Calculated properties

[WC] Ti3VAl2C2 (P3m1) (remark: doubtful: the average over energy may be far from the value at the Fermi level itself, and can even change the other way): near-Fermi-level density of states (DOS, window half-width ≈ 0.2 eV) = 0.434 states/eV per atom
[r2SCAN+D3(BJ)-ATM+SOC] SbB3P2As2 (P3m1): near-Fermi-level density of states (DOS, window half-width ≈ 0.2 eV) = 0.112 states/eV per atom
[r²SCAN] MgScCu2 (Fm-3m), under biaxial strain of +1% in the (111) plane: near-Fermi-level density of states (DOS, window half-width ≈ 0.2 eV) = 0.629 states/eV per atom, average band velocity magnitude at EF = 5.355 10⁵ m/s, strain energy Es = 1.853 meV/atom, avg. in-plane stress (+ = tension) = 1.779 GPa
[MS-B86bl] IrAl6Si2 (P-62m): near-Fermi-level density of states (DOS, window half-width ≈ 0.2 eV) = 0.197 states/eV per atom
[HSE] HfRu3B (Pm-3m): near-Fermi-level density of states (DOS, window half-width ≈ 0.2 eV) = 0.260 states/eV per atom, Voigt–Reuss–Hill shear modulus = 175.0 GPa, VRH Young's modulus = 431.8 GPa, C11 = 553.8 GPa, C12 = 128.7 GPa, C44 = 153.6 GPa
[r²SCAN] ZrAg5 (P-62m): near-Fermi-level density of states (DOS, window half-width ≈ 0.2 eV) = 0.628 states/eV per atom, orientationally averaged unscreened plasma frequency = 4.701 eV, Drude ħω_p (ab-plane component) = 5.034 eV, intraband plasma energy for polarisation parallel to the c axis = 3.952 eV, (ρλ)_avg over directions = 11.76 10⁻¹⁶ Ω m², ρλ perpendicular to the c-axis = 10.67 10⁻¹⁶ Ω m²
[MS0] TaP2 (Immm): near-Fermi-level density of states (DOS, window half-width ≈ 0.2 eV) = 0.100 states/eV per atom
[WC] Nb2AlC MAX phase: near-Fermi-level density of states (DOS, window half-width ≈ 0.2 eV) = 0.405 states/eV per atom
[LDA] Sc4LiCu (Cmmm): near-Fermi-level density of states (DOS, window half-width ≈ 0.2 eV) = 1.780 states/eV per atom
[WC] TiPtAg (P4/nmm): near-Fermi-level density of states (DOS, window half-width ≈ 0.2 eV) = 0.456 states/eV per atom
[HSE] Nb8Au (I4/mmm): near-Fermi-level density of states (DOS, window half-width ≈ 0.2 eV) = 0.693 states/eV per atom
[HSE12s] Hf4Ga2CN (P-3m1) (remark: doubtful: the average over energy may be far from the value at the Fermi level itself, and can even change the other way): near-Fermi-level density of states (DOS, window half-width ≈ 0.2 eV) = 0.278 states/eV per atom
[GGA-PBEsol] Nb3Zn (Pm-3n): near-Fermi-level density of states (DOS, window half-width ≈ 0.2 eV) = 1.387 states/eV per atom
[LDA] MoGeSi (I4mm): near-Fermi-level density of states (DOS, window half-width ≈ 0.2 eV) = 0.126 states/eV per atom, Voigt–Reuss–Hill shear modulus = 166.2 GPa, VRH Young's modulus = 393.0 GPa, C11 = 378.3 GPa, C12 = 129.5 GPa, C13 = 100.2 GPa
[optB88-vdW] antiperovskite Sc3InN, -1.2% uniaxial deformation along [110]: near-Fermi-level density of states (DOS, window half-width ≈ 0.2 eV) = 0.482 states/eV per atom, strain energy Es = 1.686 meV/atom, uniaxial stress σ (positive in tension) = -2.478 GPa
[GGA-PBEsol] NiAu2Sn2 (P-6m2): near-Fermi-level density of states (DOS, window half-width ≈ 0.2 eV) = 0.361 states/eV per atom, Voigt–Reuss–Hill shear modulus = 28.96 GPa, VRH Young's modulus = 80.23 GPa, C11 = 155.1 GPa, C12 = 99.07 GPa, C13 = 83.12 GPa
[r²SCAN] BaVNiSb2 (I-4m2): near-Fermi-level density of states (DOS, window half-width ≈ 0.2 eV) = 0.482 states/eV per atom, spin polarization ratio near the Fermi energy = 8.85 %, maximum atom-resolved spin moment = 2.055 Bohr magnetons
[GGA-PBEsol] YbNi4Cd (F-43m), under biaxial strain of -3% in the (111) plane (remark: doubtful: two programs disagree under PBEsol): near-Fermi-level density of states (DOS, window half-width ≈ 0.2 eV) = 2.655 states/eV per atom
[rVV10] CuGaAl (F-43m): near-Fermi-level density of states (DOS, window half-width ≈ 0.2 eV) = 0.320 states/eV per atom, average band velocity magnitude at EF = 11.31 10⁵ m/s
[HSE] SrIrZn (Imma): near-Fermi-level density of states (DOS, window half-width ≈ 0.2 eV) = 0.379 states/eV per atom
[HISS] Hf2GaC (R-3m), +0.75% uniaxial deformation along [11-20]: near-Fermi-level density of states (DOS, window half-width ≈ 0.2 eV) = 0.219 states/eV per atom, average band velocity magnitude at EF = 6.892 10⁵ m/s, strain energy Es = 0.800 meV/atom, uniaxial stress σ (positive in tension) = 2.064 GPa
[r²SCAN] HfFeGa5 (P4/mmm), -1.2% uniaxial deformation along [100]: near-Fermi-level density of states (DOS, window half-width ≈ 0.2 eV) = 0.332 states/eV per atom, strain energy Es = 1.397 meV/atom, uniaxial stress σ (positive in tension) = -2.457 GPa
[GGA-PBEsol] TaTi3C4 (Pm-3m): near-Fermi-level density of states (DOS, window half-width ≈ 0.2 eV) = 0.225 states/eV per atom, Voigt–Reuss–Hill shear modulus = 210.4 GPa, VRH Young's modulus = 508.3 GPa, C11 = 616.8 GPa, C12 = 127.0 GPa, C44 = 190.0 GPa
[MS-B86bl] ScCu2Ga3 (P6/mmm): near-Fermi-level density of states (DOS, window half-width ≈ 0.2 eV) = 0.299 states/eV per atom
[r²SCAN] SrLaAg2Sn2 (P-3m1), on the lattice of SrLaAg2Ge2: near-Fermi-level density of states (DOS, window half-width ≈ 0.2 eV) = 0.502 states/eV per atom, orientationally averaged unscreened plasma frequency = 3.142 eV, Drude ħω_p (ab-plane component) = 3.713 eV, intraband plasma energy for polarisation parallel to the c axis = 1.424 eV, (ρλ)_avg over directions = 25.25 10⁻¹⁶ Ω m², ρλ perpendicular to the c-axis = 18.15 10⁻¹⁶ Ω m²
[GGA-PBEsol] BaAgZn2Ga (Imm2): near-Fermi-level density of states (DOS, window half-width ≈ 0.2 eV) = 0.501 states/eV per atom, Voigt–Reuss–Hill shear modulus = 17.65 GPa, VRH Young's modulus = 47.81 GPa, orientationally averaged unscreened plasma frequency = 4.299 eV, (ρλ)_avg over directions = 18.29 10⁻¹⁶ Ω m², Hill-averaged Poisson ratio = 0.354
[GGA-PBEsol] CaPdAlGe (R3m): near-Fermi-level density of states (DOS, window half-width ≈ 0.2 eV) = 0.528 states/eV per atom, average band velocity magnitude at EF = 5.000 10⁵ m/s, Voigt–Reuss–Hill shear modulus = 35.02 GPa, VRH Young's modulus = 89.86 GPa, C11 = 150.2 GPa, C12 = 71.31 GPa
[optB88-vdW+U] HfGeN2O (I4mm), at the lattice parameters of HfZrN2O: near-Fermi-level density of states (DOS, window half-width ≈ 0.2 eV) = 0.078 states/eV per atom
[PBEsol+SOC] KRhF6 (R-3): near-Fermi-level density of states (DOS, window half-width ≈ 0.2 eV) = 0.825 states/eV per atom, maximum atom-resolved spin moment = 1.155 Bohr magnetons, largest orbital moment magnitude on any atom = 0.306 Bohr magnetons
[MGGAC] MoGaO4 (Cmmm): near-Fermi-level density of states (DOS, window half-width ≈ 0.2 eV) = 0.167 states/eV per atom
[WC] MoIr2Si2 (P-3m1): near-Fermi-level density of states (DOS, window half-width ≈ 0.2 eV) = 0.799 states/eV per atom
[GGA-PBEsol] YNi3Cu2 (P6/mmm), +0.75% biaxial strain in the (0001) plane: near-Fermi-level density of states (DOS, window half-width ≈ 0.2 eV) = 0.699 states/eV per atom, strain energy Es = 1.313 meV/atom, avg. in-plane stress (+ = tension) = 2.064 GPa